DFT results

Compound  Symmetry  Theory  Remark  Formation energy from the elements [eV/atom]
LiYS₂  R-3m, no. 166  PBEsol  -  -1.9
NbWC  P4/nmm  LAK  doubtful: it includes the strain energy of another functional's geometry  -0.4
In₂AlN₂Sb  I-4m2, no. 119  LDA  -  -0.4
ordered AlP₀.₇₅As₀.₂₅  P-4m2, no. 115  LDA  doubtful: it includes the strain energy of another functional's geometry  -0.6
Ta₂NbCN₂  Amm2, no. 38  PET-OMat-S (machine-learned potential)  -  -0.9
Zr₂TaC₂N  P-3m1, no. 164  r2SCAN  -  -1.3
CaAl2Si2-type BaMg₂As₂  -  PBE  -  -1.0
ordered Ti₀.₅Hf₀.₅C  P4/mmm, no. 123  r2SCAN  -  -1.0
HfWAlC  P-6m2, no. 187  r2SCAN  -  -0.4
MgSnP  P4/nmm  RPBE+D3  -  -0.3
SrSnP  P4/nmm, no. 129  RPBE+D3  -  -0.8
ordered AlP₀.₂₅Sb₀.₇₅  R3m, no. 160  LAK  doubtful: it includes the strain energy of another functional's geometry  -0.3